Calculated properties

DFT (LDA) predicts that Br₆MgSn [R3̄, rhombohedral] (remark: doubtful: it includes the strain energy of another functional's geometry) has an enthalpy of formation of -1.20 eV atom⁻¹.
WC gives CaLaMg [I4mm, tetragonal] (remark: doubtful: it includes the strain energy of another functional's geometry) an enthalpy of formation of -0.01 eV atom⁻¹.
N12 predicts that CdS₄Sn₃ [R3̄m, rhombohedral] (remark: doubtful: it includes the strain energy of another functional's geometry) has an enthalpy of formation of -0.35 eV atom⁻¹.
rVV10 gives IOV [P2/c, monoclinic] an enthalpy of formation of -1.64 eV atom⁻¹.
r2SCAN+rVV10 predicts that C₁₀H₇Sb₃ [P1̄, triclinic] has an enthalpy of formation of 0.36 eV atom⁻¹.
DFT (r2SCAN) gives NbSbZr₂ [P4/mmm, tetragonal] an enthalpy of formation of -0.45 eV atom⁻¹.
BEEF-vdW gives Ru5Cu2Ni [R-3m] (remark: doubtful: it includes the strain energy of another functional's geometry) an enthalpy of formation of 0.42 eV atom⁻¹.
DFT-PBEsol predicts that Co₄Ir₂MoTa [Cmmm, orthorhombic] has an enthalpy of formation of -0.28 eV atom⁻¹.
PET-OMat-S (machine-learned potential) predicts that Sc3Zn2In [P4/mmm] has an enthalpy of formation of -0.41 eV atom⁻¹.
PET-MAD-S 1.6 (machine-learned potential) gives Ga₂SSe₃Tl₂ [Fmm2, orthorhombic] an enthalpy of formation of -0.71 eV atom⁻¹.
SevenNet-0 (machine-learned potential) predicts that CoMn₃V₂ [R3̄m, rhombohedral] has an enthalpy of formation of -0.12 eV atom⁻¹.
DFT (LDA) predicts that C₄₄H₃₄N₂Se₆ [P1̄, triclinic] (remark: doubtful: it includes the strain energy of another functional's geometry) has an enthalpy of formation of 0.02 eV atom⁻¹.
DFT (r2SCAN) predicts that Co₂FeHf₃ [P3̄m1, trigonal] (remark: doubtful: it includes the strain energy of another functional's geometry) has an enthalpy of formation of -0.36 eV atom⁻¹.
DFT-PBEsol gives AlFe2Si [Fm-3m] an enthalpy of formation of -0.56 eV atom⁻¹.
DFT (r2SCAN) predicts that In₂La₂OY₂ [I4/mmm, tetragonal] has an enthalpy of formation of -1.37 eV atom⁻¹.
hybrid DFT (HSE06) predicts that Al₂In₂NSb₃ [Pmm2, orthorhombic] (remark: doubtful: it includes the strain energy of another functional's geometry) has an enthalpy of formation of -0.16 eV atom⁻¹.
DFT-PBEsol predicts that C₄Nb₄V [I4/m, tetragonal] has an enthalpy of formation of -0.64 eV atom⁻¹.
PET-OMat-S (machine-learned potential) gives BrH₃Pb₂ [P3̄m1, trigonal] an enthalpy of formation of 0.07 eV atom⁻¹.
SevenNet-0 (machine-learned potential) predicts that CdLi₂Sn [Fm3̄m, cubic] has an enthalpy of formation of -0.32 eV atom⁻¹.
DFT-PBEsol gives CoLaSSb [R3̄m, rhombohedral] an enthalpy of formation of -0.90 eV atom⁻¹.
MACE-MPA-0 (machine-learned potential) predicts that Cd2ZnO3 [P-3m1] has an enthalpy of formation of -1.22 eV atom⁻¹.
r2SCAN+SOC predicts that Y3Hg4Al2 [C2/m] (remark: doubtful: it includes the strain energy of another functional's geometry) has an enthalpy of formation of -0.62 eV atom⁻¹.
DFT (r2SCAN) predicts that Al₂CoSi₂ [C2/m, monoclinic] has an enthalpy of formation of -0.22 eV atom⁻¹.
DFT (r2SCAN) gives O₈Ta₂W [Cm, monoclinic] (remark: doubtful: it includes the strain energy of another functional's geometry) an enthalpy of formation of -2.77 eV atom⁻¹.